Task: estimate the r2SCAN result for a film of crystalline CrNb on a-Al$_{2}$O$_{3}$, with 2 interfacial O atoms per nm² (remark: a learned potential made the glass; this method failed its lab check).
Answer: WF_eff 3.964 eV

Task: estimate the r2SCAN+rVV10 result for Pnma PdGe(011) on top of Pm$\bar{3}$n V$_{3}$Sn(111).
Answer: ideal work of separation 3.56 J m-2, smallest cross-interface atomic separation 2.38 Å and contact potential across the interface 0.67 eV

Q: What does r2SCAN+rVV10 with HSE06 band edges give for a film of Ta(110) on SrO(001)?
A: The Φ$_{Bn}$ is 0.66 eV.

Q: What does r2SCAN+rVV10 give for a film of Pb(111) on Sn-terminated CaSnO$_{3}$(010)?
A: The separation between the metal and substrate slabs is 2.33 Å.

Task: estimate the r2SCAN result for an YCu$_{5}$ contact to 4H-SiC(000$\bar{1}$).
Answer: specific interface energy γ$_{i}$ 1.34 J m-2

Task: estimate the r2SCAN result for a CoSi$_{2}$ contact to α-Ga$_{2}$O$_{3}$(0001).
Answer: specific interface energy γ$_{i}$ -0.73 J m-2

Q: What does r2SCAN+rVV10 give for P$\bar{3}$m1 Ta$_{2}$C(10$\bar{1}$0) on top of Fm$\bar{3}$m PbPo(100)?
A: The smallest cross-interface atomic separation is 2.50 Å and the interface dipole Δ is -0.14 eV.

Q: What does HSE06 + spin-orbit coupling give for the In$_{0.5625}$Al$_{0.4375}$As$_{0.5}$P$_{0.5}$/InAs$_{0.8125}$P$_{0.1875}$ heterojunction, strained to InP (001)?
A: The CBM of InAs$_{0.8125}$P$_{0.1875}$ relative to In$_{0.5625}$Al$_{0.4375}$As$_{0.5}$P$_{0.5}$ is -0.743 eV, the VBM of In$_{0.5625}$Al$_{0.4375}$As$_{0.5}$P$_{0.5}$ relative to InAs$_{0.8125}$P$_{0.1875}$ is -0.422 eV, the calculated E$_{g}$(In$_{0.5625}$Al$_{0.4375}$As$_{0.5}$P$_{0.5}$) is 1.675 eV and the calculated E$_{g}$(InAs$_{0.8125}$P$_{0.1875}$) is 0.511 eV.

Q: What does r2SCAN+rVV10 give for PdS2 on InSe?
A: The adhesion energy is 13.34 meV Å⁻², the separation between the two sheets is 3.316 Å and the interface dipole Δ is -0.001 eV.

Q: What does r2SCAN+rVV10 give for P6$_{3}$mc AlN(11$\bar{2}$0) on top of P4$_{2}$/mnm MoO$_{2}$(100) (remark: this method missed its lab check)?
A: The film's static dielectric constant along the surface normal is 7.86.

Q: What does HSE06 + spin-orbit coupling give for the AlAs$_{0.0625}$Sb$_{0.9375}$/Al$_{0.5}$Ga$_{0.5}$Sb heterojunction, strained to InAs (110)?
A: The CBM of Al$_{0.5}$Ga$_{0.5}$Sb relative to AlAs$_{0.0625}$Sb$_{0.9375}$ is -0.036 eV, the VBM of AlAs$_{0.0625}$Sb$_{0.9375}$ relative to Al$_{0.5}$Ga$_{0.5}$Sb is -0.272 eV, the calculated E$_{g}$(AlAs$_{0.0625}$Sb$_{0.9375}$) is 1.426 eV and the calculated E$_{g}$(Al$_{0.5}$Ga$_{0.5}$Sb) is 1.118 eV.

Q: What does r2SCAN+rVV10 give for two-layer SbI$_{3}$?
A: The W$_{sep}$ is 0.195 J m-2, the interlayer sliding stiffness is 9.6 GPa/nm and the vertical separation Δz from the lower layer's top atom to the upper layer's bottom atom is 3.373 Å.

Q: What does r2SCAN+rVV10 give for P63/mmc Tc(10-10) on Pna21 CdP2(100)?
A: The smallest cross-interface atomic separation is 2.33 Å and the interface dipole Δ is 0.81 eV.

Task: estimate the HSE06 + spin-orbit coupling result for the In$_{0.0625}$Ga$_{0.9375}$P$_{0.9375}$Sb$_{0.0625}$/In$_{0.125}$Al$_{0.75}$Ga$_{0.125}$P heterojunction, strained to GaAs$_{0.375}$P$_{0.625}$ (001).
Answer: CBM of In$_{0.125}$Al$_{0.75}$Ga$_{0.125}$P relative to In$_{0.0625}$Ga$_{0.9375}$P$_{0.9375}$Sb$_{0.0625}$ -0.382 eV, VBM of In$_{0.0625}$Ga$_{0.9375}$P$_{0.9375}$Sb$_{0.0625}$ relative to In$_{0.125}$Al$_{0.75}$Ga$_{0.125}$P 0.614 eV, calculated E$_{g}$(In$_{0.0625}$Ga$_{0.9375}$P$_{0.9375}$Sb$_{0.0625}$) 1.961 eV and calculated E$_{g}$(In$_{0.125}$Al$_{0.75}$Ga$_{0.125}$P) 2.193 eV

Q: What does r2SCAN with HSE06 band edges give for LaSi on Si(001), with segregated Ga (remark: this method failed its lab check)?
A: The Φ$_{Bn}$ is 0.21 eV and the Φ$_{Bp}$ is 0.90 eV.

Q: What does r2SCAN with HSE06 band edges give for a Ru$_{2}$Si contact to ZnTe(001) (remark: this method failed a lab check: a barrier's change between two contacts on one III–V crystal; this method failed a lab check: a barrier's change between two nitrides or other such compounds on Si or Ge)?
A: The Φ$_{Bn}$ is 1.53 eV and the Φ$_{Bp}$ is 0.43 eV.

Q: What does r2SCAN+rVV10 give for I$\bar{4}$2m Ag$_{2}$ZnSnS$_{4}$(001) on top of P2$_{1}$3 ZrOS(100)?
A: The ideal work of separation is 1.36 J m-2, the smallest cross-interface atomic separation is 2.48 Å and the interface dipole Δ is 0.26 eV.

Task: estimate the r2SCAN with hybrid band edges result for a-Y$_{0.6}$Ge$_{0.4}$O$_{1.7}$ on top of GaN (remark: a learned potential made the glass; this method failed a lab check: barrier for electrons).
Answer: conduction band offset (barrier for electrons) 1.305 eV

Task: estimate the HSE06 + spin-orbit coupling result for the GaAs/Si$_{0.03125}$Ge$_{0.90625}$Sn$_{0.0625}$ heterojunction, strained to Ge (110) (remark: this method failed a lab check: barrier for electrons).
Answer: CBM of Si$_{0.03125}$Ge$_{0.90625}$Sn$_{0.0625}$ relative to GaAs -0.084 eV

Task: estimate the r2SCAN+rVV10 result for I-42d CuGaSe2(103) on I-42d CuInSe2(103), fit 2.
Answer: work of separation W$_{sep}$ 1.45 J m-2, min. cross-interface atomic distance 2.42 Å and interface dipole Δ -0.19 eV

Task: estimate the r2SCAN+rVV10 with HSE06 band edges result for Pm-3m MgAg(110) on Pmc21 AlInN2(100) [wurtzite (11-20)] (remark: this method failed a lab check: a barrier's change between two metals on one substrate).
Answer: Φ$_{Bn}$ 1.24 eV and Φ$_{Bp}$ 1.27 eV

Task: estimate the r2SCAN with dielectric-dependent hybrid r2SCAN band edges result for a-LaLuO$_{3}$ on top of Si(001) (remark: a learned potential made the glass; this method failed its lab check).
Answer: valence band offset (barrier for holes) 2.40 eV and E$_{c}$(LaLuO$_{3}$) − E$_{v}$(Si) 3.07 eV
In experiments on the interface of Si with LaLuO3 (amorphous), the valence band offset is 2.1 eV (Si's edge is the higher, film, internal photoemission and photoconductivity).

Task: estimate the r2SCAN result for amorphous SiO2/largely crystalline HfO2 with an oxide layer of 50% Dy and 50% Lu (remark: a learned potential made the glass).
Answer: V$_{th}$ shift -0.386 V, added thickness 2.453 Å and (E − E$_{crystalline}$ oxide) per cation 0.058 eV

Q: What does r2SCAN+rVV10 with HSE06 band edges give for P$\bar{3}$m1 SrZn$_{2}$P$_{2}$(0001) with a P$\bar{3}$m1 SrMg$_{2}$N$_{2}$(0001) overlayer?
A: The VBM of SrMg$_{2}$N$_{2}$ relative to SrZn$_{2}$P$_{2}$ is -0.46 eV and the CBM of SrMg$_{2}$N$_{2}$ relative to SrZn$_{2}$P$_{2}$ is 1.04 eV.

Task: estimate the r2SCAN result for a Ti$_{2}$AlC contact to AlGaN$_{2}$(000$\bar{1}$).
Answer: specific interface energy γ$_{i}$ -3.11 J m-2

Task: estimate the r2SCAN+rVV10 result for a film of Pt$_{3}$Sn(111) on ThO$_{2}$(110).
Answer: separation between the metal and substrate slabs 2.57 Å

Q: What does r2SCAN with HSE06 band edges give for a RhSi contact to InAs(001) (remark: this method failed a lab check: a barrier's change between two contacts on one III–V crystal; this method failed a lab check: a barrier's change between two nitrides or other such compounds on Si or Ge)?
A: The Φ$_{Bn}$ is -0.33 eV and the Φ$_{Bp}$ is 0.58 eV.

Q: What does r2SCAN+rVV10 give for Pca21 ZrO2(210) on P63/mmc Co(10-10) (remark: this method missed its lab check)?
A: The film electronic permittivity (out-of-plane) is 5.00.

Task: estimate the r2SCAN+rVV10 result for Cmcm BaCu$_{4}$S$_{3}$(010) on top of R$\bar{3}$m RbLuO$_{2}$(10$\bar{1}$4).
Answer: ideal work of separation 0.75 J m-2, smallest cross-interface atomic separation 2.47 Å and interface dipole Δ 0.30 eV

Q: What does r2SCAN give for a ZrGa contact to CdZnTe$_{2}$(110)?
A: The specific interface energy γ$_{i}$ is 0.28 J m-2.

Task: estimate the r2SCAN with HSE06 band edges result for a Ru contact to AlGaAs$_{2}$(001) (remark: this method failed a lab check: a barrier's change between two contacts on one III–V crystal; this method failed a lab check: a barrier's change between two nitrides or other such compounds on Si or Ge).
Answer: Φ$_{Bn}$ 0.98 eV and Φ$_{Bp}$ 0.75 eV

Task: estimate the r2SCAN with HSE06 band edges result for a film of crystalline NbScN$_{2}$ on a-ZrO$_{2}$, with 7 interfacial O atoms per nm² (remark: a learned potential made the glass; doubtful).
Answer: Φ$_{Bp}$ 3.248 eV